{"compound": "(101) CsMn2P2 surface", "space_group": "I4/mmm", "system": "7.3 Å thin film", "method": "DFT (PBEsol)", "total magnetic moment per atom [μB/atom]": 1.0}
{"compound": "ferrous chloride", "space_group": "R-3m", "system": "2D form, 3 monolayers", "method": "rev-vdW-DF2", "total magnetic moment per atom [μB/atom]": 1.3}
{"compound": "(100) RuCo5 surface", "space_group": "C2/m", "system": "12.2 Å thin film", "method": "DFT (PBEsol)", "remark": "doubtful", "total magnetic moment per atom [μB/atom]": 1.4}
{"compound": "(11-20) NiAs-type iron(II) telluride surface", "system": "6.0 Å thin film", "method": "DFT (PBEsol)", "total magnetic moment per atom [μB/atom]": 0.9}
{"compound": "TaCrN2", "space_group": "P3m1", "method": "DFT (r2SCAN)", "total magnetic moment per atom [μB/atom]": 0.4}
{"compound": "(11-20) RhCo surface", "space_group": "P-6m2", "system": "7.9 Å thin film", "method": "LDA (VWN)", "total magnetic moment per atom [μB/atom]": 1.2}
{"compound": "NaSr3IrO6", "space_group": "R-3c", "method": "DFT (PBEsol)", "total magnetic moment per atom [μB/atom]": 0.2}
{"compound": "VNbO4", "space_group": "I-4m2", "method": "DFT (PBEsol)", "total magnetic moment per atom [μB/atom]": 0.3}